Mo3S2Te6W (Cm), neutral v_Te center (site 1 of 6), 24-atom simulation cell / DFT-HSE06 (remark: doubtful) / net spin magnetisation per cell 0.000 μB / maximum local spin moment 0.000 μB
titanium zinc silicide Ti2Zn5Si (Pbam), (100)-oriented surface, 13.7 Å thin film / HLE17 / work function φ 3.80 eV
CaNi2Pd2Ga6 (Amm2) / DFT-PBEsol / average volume per atom 15.6 Å^3/atom
La-Co-Ir compound LaCoIr (Imma) / vdW-DF-cx / enthalpy of formation -0.42 eV/atom
ordered Mg0.5Hg0.5Se (P21/m), neutral H_i center, 32-atom cell, μi = μi(pure element) / DFT-r2SCAN / defect formation enthalpy ΔHf 1.56 eV
Bi4NiPtRu2Ti4 (I-4) / DFT-HSE06 / calculated density 10.44 g/cm3 / average nearest-neighbour interatomic distance 2.609 angstrom / cell parameter a 6.182 angstrom / length of lattice vector c 12.35 angstrom / average nearest-neighbor distance around Ni (CN = 8) 2.658 angstrom / average nearest-neighbor distance around Pt (CN = 8) 2.718 angstrom
PSU (P4/nmm), (100)-oriented surface, 14.8 Å thin film / DFT (LDA) / electronic density of states near the Fermi level (within about 0.2 eV) 1.947 states/eV per atom / spin polarisation of the electronic states near the Fermi level 62.93 % / maximum local spin moment 1.974 μB
V-Co compound V3Co13 (Amm2), neutral H_i center, 32-atom simulation cell / WC (remark: doubtful: the average over energy may be far from the value at the Fermi level itself, and can even change the other way) / spin polarisation of the electronic states near the Fermi level -24.44 %
Ni-Ag-Cu compound NiAgCu4 (P-3m1), (10-10)-oriented surface, 6.7 Å thin film / DFT-r2SCAN / surface energy σ 1.49 J/m2
Ti-Cu-Al compound TiCu2Al (Fm-3m) / DFT-r2SCAN / electronic density of states near the Fermi level (within about 0.4 eV) 0.401 states/eV per atom
Hf4S5Se2Te (Cm), neutral Hf vacancy (next to 3 S, 1 Se and 2 Te), 24-atom cell / DFT (LDA) (remark: doubtful: the average over energy may be far from the value at the Fermi level itself, and can even change the other way) / electronic density of states near the Fermi level (within about 0.4 eV) 0.072 states/eV per atom
AuLaSSrTe2 (Cmcm), (010)-oriented surface, 14.4 Å thin film / HISS+SOC (remark: doubtful: it includes the strain energy of another functional's geometry) / surface energy σ 0.55 J/m2